| crystal | symmetry | system | functional | remark | WF [eV] | expt. |
|---|---|---|---|---|---|---|
| TaTiSi2 | - | (100) film, thickness: approx. 10 Å, indexing: ordered cell, substitution: W for outermost Ti | PBE | - | 4.3 | - |
| ordered Ta0.5Nb0.5C (11-20) | P-6m2 | slab thickness = 9.1 Å | RPBE | - | 3.4 | - |
| GaAl | - | (10-10) film, about 8 Å thick ({211} on the underlying cubic axes) | PBE | - | 4.1 | - |
| LaBi3 | - | (111) film, ~9 Å thick, outermost Bi replaced by Pb | HSE06 | doubtful: the step to a band edge, which was taken from another method's bands, may not hold here | 3.7 | - |
| iron(III) oxide (10-11) | R-3c | slab thickness = 5.8 Å | r2SCAN | doubtful | 5.3 | Fe2O3 (γ, spinel type, Fd-3m): work function = 3.9 eV |
| NbWMo (0 1 0) | Fmm2 | slab thickness = 11.4 Å | PBE | - | 4.5 | - |
| Li4RhH4 | I4/m | (001) surface, 4.0 Å film | PBEsol | - | 3.1 | - |
| WGeSi | - | (110) film, ~9 Å thick, outermost Ge replaced by V | PBEsol | - | 4.9 | - |
| B2 ScAg | Pm-3m | (110) surface, 7.2 Å film | PBEsol | - | 3.6 | - |
| HfTi2N3 | I4/mmm | (110) surface, 4.3 Å film | PBEsol | - | 2.5 | - |
| IrRu2NiGe2 (0 0 1) | P-4m2 | slab thickness = 12.5 Å | PBEsol | - | 4.7 | - |
| TaMo | Cmmm | (100) surface, 8.0 Å film | PBEsol | - | 4.0 | - |